Calculated properties

Compound, Space group, System, Method, Remark, Result
GaAl7P2As6, #6, ε_biax = +1% in the (100) plane, LDA, -, hole mass (harmonic mean over directions) 0.245 m_e
C34H16, P21/c, "-2.25% biaxial strain in the (001) plane, other dimensions held", SCAN+rVV10, -, hole mass (harmonic mean over directions) 2.603 m_e
C16H14IN3S2, P1, at 4.5 GPa, r2SCAN+D3(BJ), doubtful, hole mass (harmonic mean over directions) 6.176 m_e
AuTaCl6, #148, -, PBEsol, -, hole mass (harmonic mean over directions) 0.725 m_e
C8H2Cl4O4, #12, under 3 GPa, rVV10, doubtful, hole mass (harmonic mean over directions) 3.127 m_e
SnHg2Be3Se6, #5, -, r2SCAN, doubtful, hole mass (harmonic mean over directions) 0.990 m_e
Zn3InAlSe6, #146, ε_biax = -1.5% in the (0001) plane, LDA, -, hole mass (harmonic mean over directions) 0.660 m_e
CsH3Zn2S2O10, C2/m, -, HLE17, doubtful, hole mass (harmonic mean over directions) 4.360 m_e
C4H9NO4Se, #7, "(001) biaxial strain, ε_∥ = +1.6%, ε_⊥ = 0", rVV10, -, "hole mass (harmonic mean over directions) 2.479 m_e; energy relative to the unstrained cell 0.599 meV/atom; mean in-plane stress, positive in tension 0.591 GPa"
BiTaO4, I41/amd, -, LAK, -, hole mass (harmonic mean over directions) 0.817 m_e
C6Al2Cl10N2S4, #2, -, GLLB-SC, doubtful, hole mass (harmonic mean over directions) 4.260 m_e
Cu2Al2GeO6, #12, -, PBEsol, doubtful, hole mass (harmonic mean over directions) 2.450 m_e
RuO4, #15, -, r2SCAN+D3(BJ), doubtful, hole mass (harmonic mean over directions) 4.444 m_e
HfSn4Se10, P-3m1, +1% biaxial strain in the (0001) plane, rev-vdW-DF2, -, "hole mass (harmonic mean over directions) 0.518 m_e; energy relative to the unstrained cell 1.787 meV/atom; mean in-plane stress, positive in tension 1.103 GPa"
Ba3Sc2Bi4, C2/m, +1.5% biaxial strain in the (100) plane, WC, -, hole mass (harmonic mean over directions) 0.467 m_e
C8H7BrO2, #2, under 2 GPa, rVV10, doubtful: the cell isn't fully relaxed, hole mass (harmonic mean over directions) 2.238 m_e
Sb4Ta2O11, #2, -, r2SCAN, doubtful: two programs disagree under PBEsol, hole mass (harmonic mean over directions) 2.416 m_e
CHN5O3, #9, -, HSE06+D3, doubtful, hole mass (harmonic mean over directions) 4.851 m_e
C8H4N2S2, P21/c, at 2 GPa, SG4, -, hole mass (harmonic mean over directions) 2.128 m_e
C2H8N4O3, P21/c, -, optB86b-vdW, doubtful, hole mass (harmonic mean over directions) 4.794 m_e
C20H10N2, #2, under 2 GPa, TASK, doubtful, hole mass (harmonic mean over directions) 2.329 m_e
C12H4Cl4S4, #14, under 4 GPa, LDA, -, hole mass (harmonic mean over directions) 4.973 m_e
Sr2MoO5, #107, -, PBEsol, doubtful, hole mass (harmonic mean over directions) 4.928 m_e
Sn2TiSSe5, #156, -, r2SCAN+rVV10, -, hole mass (harmonic mean over directions) 0.929 m_e; shear modulus (Hill average) 20.96 GPa; Young's modulus (Hill average) 52.26 GPa; elastic constant C11 120.5 GPa; elastic constant C12 30.76 GPa
Hg3Be2S5, #160, uniaxial strain ∥ [0001]: -1%, r2SCAN, -, "hole mass (harmonic mean over directions) 0.289 m_e; energy relative to the unstrained cell 0.807 meV/atom; uniaxial stress, positive in tension -1.207 GPa"
C7H5Br2NO2, #2, uniaxial strain ∥ [010]: +2%, rVV10, -, "hole mass (harmonic mean over directions) 2.782 m_e; energy relative to the unstrained cell 0.441 meV/atom; uniaxial stress, positive in tension 0.542 GPa"
MgCd2ZnTe4, P3m1, -, mTASK, -, hole mass (harmonic mean over directions) 0.376 m_e
C18H16N2O4, P-1, -, r2SCAN+D3(BJ)-ATM, doubtful, hole mass (harmonic mean over directions) 4.440 m_e
MgLa2GeO6, R-3, -, mBJ, doubtful, hole mass (harmonic mean over directions) 1.838 m_e
TiSnPtS6, #156, -, r2SCAN+rVV10, -, hole mass (harmonic mean over directions) 1.407 m_e
C5H9I4Hg2NO2, #1, -, r2SCAN+D3(BJ), doubtful, hole mass (harmonic mean over directions) 1.338 m_e
In2GaAl2As5, #119, -, PBEsol, -, hole mass (harmonic mean over directions) 0.096 m_e; shear modulus (Hill average) 33.73 GPa; Young's modulus (Hill average) 86.17 GPa; elastic constant C11 117.1 GPa; elastic constant C12 27.49 GPa